r²SCAN run on TbRu2Ge2 (001) surface in I4/mmm, no. 139, outermost layer Tb, subsurface Ge finished: work function Φ = 2.40 eV
HSE run on β-Si3N4, pair made of H at an interstitial site and Ge incorporated on the Si sublattice (remark: some electrons of Ge_Si–H_i(-3) may be the host's own) finished: total spin moment for q = -3 = 0 μ_B